crystal, symmetry, theory, result
Pd2SeBr2, I41/amd, r2SCAN+rVV10, Bader volume averaged over Pd sites 23.7 Å³; Bader volume averaged over Se sites 22.6 Å³; Bader volume averaged over Br sites 37.7 Å³
VZnF6, C2/m, r2SCAN+U, Bader volume averaged over Zn sites 8.4 Å³; Bader volume averaged over V sites 6.5 Å³; Bader volume averaged over F sites 14.5 Å³
Mn4Ac2Ba2O11, Cmmm, r2SCAN+U, Bader volume averaged over Ba sites 21.7 Å³; Bader volume averaged over Mn sites 8.5 Å³; Bader volume averaged over Ac sites 19.5 Å³; Bader volume averaged over O sites 12.5 Å³
C10H10FN2O2V, C2/c, r2SCAN+rVV10, Bader volume averaged over N sites 12.5 Å³; Bader volume averaged over H sites 5.6 Å³; Bader volume averaged over V sites 7.4 Å³; Bader volume averaged over C sites 10.6 Å³; Bader volume averaged over O sites 18.3 Å³; Bader volume averaged over F sites 15.9 Å³